Calculated properties

Calculations on La2Cu in R-3m, no. 166 with revTPSS (remark: doubtful: it includes the strain energy of another functional's geometry) yield a formation energy of 0.17 eV/atom.
With PET-OMAD-S (machine-learned potential), we obtain for TiTaC2 in P4mm a formation energy of -0.87 eV/atom.
With vdW-DF2, we obtain for TiTaMo2 in F-43m, no. 216 (remark: doubtful: it includes the strain energy of another functional's geometry) a formation energy of -0.03 eV/atom.
With PET-OMat-S (machine-learned potential), we obtain for In5As2Sb3 in Imm2, no. 44 a formation energy of -0.15 eV/atom.
Calculations on Sn5S2Se3 in R-3m, no. 166 with TM (remark: doubtful: it includes the strain energy of another functional's geometry) yield a formation energy of -0.46 eV/atom.
Calculations on Mo2WB6 in R-3m, no. 166 with vdW-DF3-opt1 yield a formation energy of -0.24 eV/atom.
Calculations on Y2ScAlO6 in C2/m, no. 12 with OFR2 yield a formation energy of -3.51 eV/atom.
With PBEsol, we obtain for BaSrPt2Ge6 in Amm2, no. 38 a formation energy of -0.69 eV/atom.
Calculations on Rh3Cu6In2Sn in C2/m, no. 12 with HSE06 yield a formation energy of -0.28 eV/atom.
Calculations on CeCuSeTe in R-3m, no. 166 with LDA (remark: doubtful: it includes the strain energy of another functional's geometry) yield a formation energy of -0.89 eV/atom.
With GAM, we obtain for LaZn3Al in I4mm, no. 107 a formation energy of -0.10 eV/atom.
With r2SCAN, we obtain for SrAuAl3 in I4mm, no. 107 a formation energy of -0.55 eV/atom.